DFT results

With HSE06, we obtain for a (100)-oriented film of Zr2Ge (roughly 10 Å in thickness, outermost Zr sites occupied by Ti) a magnetic moment of 0.33 μB per atom.

With HSE06, we obtain for the (110) surface of VRu3Si2 in P4/mmm (4.1 Å film) a magnetic moment of 0.18 μB per atom.

Calculations on BaEuTi2O5 in I4mm, tetragonal with HSEsol yield a magnetic moment of 0.80 μB per atom.

With rev-vdW-DF2, we obtain for ordered CrAl0.5In0.5Se3 in Cm, monoclinic a magnetic moment of 0.60 μB per atom.

Calculations on the (010) face of Fe5As in Cmmm, orthorhombic (film thickness 17.8 Å) with HSE06 yield a magnetic moment of 2.37 μB per atom.

Calculations on Fe12Co3Ni in Pm-3m, cubic with r²SCAN yield a magnetic moment of 2.41 μB per atom.

With LDA, we obtain for a (11-20) film of Fe6Co (about 10 Å thick ({321} on the underlying cubic axes), with Mn for the outermost Fe) a magnetic moment of 2.32 μB per atom.

With r²SCAN, we obtain for the (110) face of MnRhCoSi in F-43m, cubic (film thickness 4.1 Å) a magnetic moment of 1.36 μB per atom.

With HSE06, we obtain for the (001) face of Ca2RhF8 in C2/m, monoclinic (film thickness 12.7 Å) (remark: doubtful: two programs disagree under PBEsol) a magnetic moment of 0.09 μB per atom.

Calculations on La4MoSeS2Te8 in Cm with optB88-vdW yield a magnetic moment of 0.07 μB per atom.

Calculations on the (110) face of NiAlS2 in I-42d, tetragonal (film thickness 5.5 Å) with HSE06 yield a magnetic moment of 0.25 μB per atom.

Calculations on the (110) face of HfMnIr2 in Fm-3m, cubic (film thickness 6.7 Å) with v2-sregTM yield a magnetic moment of 1.06 μB per atom.